Simulation summary

Within r2SCAN with spin-orbit coupling, rock-salt PbPo is found to have an inversion energy by r2SCAN (negative if inverted) of -0.46 eV.
1T-HfTe2 (P-3m1) was studied in r2SCAN with spin-orbit coupling, where its inversion energy by r2SCAN (negative if inverted) equals 0.31 eV.
Within r2SCAN with spin-orbit coupling, intermetallic Na2AgBi (Cmcm, #63) is found to have an inversion energy by r2SCAN (negative if inverted) of 0.74 eV.
Within r2SCAN with spin-orbit coupling, stannite Cu2HgSiTe4 (I-42m, #121) is found to have an inversion energy by r2SCAN (negative if inverted) of 0.20 eV.